Simulation summary

PBEsol on r²SCAN geometries gives vacancy-mediated Au diffusion in NiSi2 (nickel disilicide) in Fm-3m (on the Si sublattice, in a pair with one Si vacancy) (remark: not checked against measurements; activation energies built on it missed their lab check) a migration barrier (in all three dimensions) of 1.34 eV and a top of the highest hop in which the guest moves (above the lowest guest-vacancy pair) of 1.34 eV.

PBEsol gives vacancy-assisted diffusion of substitutional Te on As sites in ZB gallium monoarsenide (path: the lowest for long-range travel, charge -2) a migration barrier of 2.48 eV.

RPBE on r²SCAN geometries predicts that vacancy-mediated Ga diffusion in Os (osmium) in P6_3/mmc (on the Os sublattice, in a pair with one Os vacancy) (remark: not checked against measurements) has a migration barrier (within the (001) plane) of 2.90 eV, a upper bound on the migration barrier (in all three dimensions) of 2.98 eV, a top of the highest hop in which the guest moves (above the lowest guest-vacancy pair) of 0.53 eV and a solute-vacancy binding energy (positive if they attract) of 0.53 eV.

optB86b-vdW on r²SCAN geometries gives Sn migration by the vacancy mechanism in Ti3SiC2 in P63/mmc (on Si's site, paired with a vacancy of Si) (remark: not checked against measurements; activation energies built on it missed their lab check) a migration barrier (within the (001) plane) of 0.85 eV and a top of the highest hop in which the guest moves (above the lowest guest-vacancy pair) of 0.85 eV.

r²SCAN gives diffusion of the pair of substitutional S and a vacancy on Ni sites in bulk MnP-type NiSi (remark: not checked against measurements) a migration barrier of 2.14 eV.

RPBE on r²SCAN geometries predicts that vacancy-mediated Zn diffusion in Mo3Si (trimolybdenum silicide) in Pm-3n (on the Mo sublattice, in a pair with one Mo vacancy) (remark: not checked against measurements; an upper bound; activation energies built on it missed their lab check) has a migration barrier (in all three dimensions) of 2.38 eV and a top of the highest hop in which the guest moves (above the lowest guest-vacancy pair) of 1.04 eV.

r²SCAN gives diffusion of the pair of substitutional As and a vacancy on Si sites along the coincidence interface of tetragonal MoSi2(110) with Si-terminated 3C-SiC(111) (coincidence-site match of 4:9 surface cells, θ = 0.1°, SiC strain -2%, -2.3%) (remark: this method missed its lab check; an idealized interface) a migration barrier (along [-111]) of 1.80 eV, a migration barrier (in the plane, perpendicular to [-111]) of 1.80 eV, a migration barrier in the easiest direction minus the bulk's of 0.89 eV and a migration barrier in the easiest direction minus the bulk's, plus the segregation energy of -0.12 eV.

RPBE on r²SCAN geometries predicts that vacancy-mediated Rh diffusion in TaN (tantalum(III) nitride) in P-62m (on the Ta sublattice, in a pair with one Ta vacancy) (remark: not checked against measurements; activation energies built on it missed their lab check) has a migration barrier (along [001]) of 3.16 eV, a upper bound on the migration barrier (within the (001) plane) of 4.11 eV, a upper bound on the migration barrier (in all three dimensions) of 4.28 eV and a top of the highest hop in which the guest moves (above the lowest guest-vacancy pair) of 1.10 eV.

PBEsol gives diffusion of the pair of substitutional As and a vacancy on Si sites along the (112)[1-10] symmetric tilt grain boundary in C11b MoSi2 (remark: not checked against measurements) a migration barrier (along [1-10]) of 2.33 eV, a migration barrier (along [11-1]) of 2.73 eV, a migration barrier in the easiest direction minus the bulk's of 1.41 eV and a migration barrier in the easiest direction minus the bulk's, plus the segregation energy of -0.54 eV.

PBEsol on r²SCAN geometries gives interstitial Cd diffusion in TiSi2 (titanium disilicide) in Cmcm (setting with a shortest and b longest) (remark: not checked against measurements) a migration barrier (along [100]) of 1.34 eV, a migration barrier (within the (010) plane) of 1.51 eV, a upper bound on the migration barrier (in all three dimensions) of 1.89 eV, a solution energy at the highest saddle (against bulk Cd) of 7.00 eV, an energy of the true interstitial above the lowest form, where it takes a host atom's site of 0.94 eV and a migration barrier as a true interstitial, never resting on a host atom's site of 1.71 eV.

r²SCAN gives Pd migration by the interstitial mechanism in NbN in P-6m2 (remark: not checked against measurements) a migration barrier (within the (001) plane) of 2.12 eV, a upper bound on the migration barrier (in all three dimensions) of 2.62 eV and a solution energy at the highest saddle (against bulk Pd) of 13.29 eV.

r²SCAN gives vacancy-mediated Ca diffusion in Ta2C (ditantalum carbide) in P-3m1 (on the Ta sublattice, in a pair with one Ta vacancy) (remark: not checked against measurements; activation energies built on it missed their lab check) a migration barrier (within the (001) plane) of 4.39 eV, a upper bound on the migration barrier (in all three dimensions) of 6.96 eV and a top of the highest hop in which the guest moves (above the lowest guest-vacancy pair) of 3.03 eV.

r²SCAN predicts that interstitial Cr diffusion in NbB2 (niobium diboride) in P6/mmm (remark: not checked against measurements; the ideal crystal is unstable in this method) has a migration barrier (within the (001) plane) of 1.49 eV, a migration barrier (in all three dimensions) of 2.46 eV, a solution energy at the highest saddle (against bulk Cr) of 8.76 eV, an energy of the true interstitial above the lowest form, where it takes a host atom's site of 1.42 eV and a migration barrier as a true interstitial, never resting on a host atom's site of 0.07 eV.

PBEsol on r²SCAN geometries predicts that Mn migration by the vacancy mechanism in V2N in P-31m (on V's site, paired with a vacancy of V) (remark: not checked against measurements; activation energies built on it missed their lab check) has a migration barrier (within the (001) plane) of 2.37 eV, a upper bound on the migration barrier (in all three dimensions) of 2.70 eV and a top of the highest hop in which the guest moves (above the lowest guest-vacancy pair) of 2.26 eV.

optB86b-vdW on r²SCAN geometries gives interstitial Sn diffusion in TiB2 (titanium diboride) in P6/mmm (remark: not checked against measurements; a lower path may be missing) a migration barrier (within the (001) plane) of 3.47 eV, a upper bound on the migration barrier (in all three dimensions) of 4.50 eV and a migration barrier as a true interstitial, never resting on a host atom's site of 4.63 eV.

PBEsol gives diffusion of the O vacancy along the (100) twin boundary in monoclinic ZrO2 (charge 0) (remark: the same calculation in r2SCAN missed its lab check; a carrier is delocalized, so it depends on the cell's size) a migration barrier (along [010]) of 2.30 eV.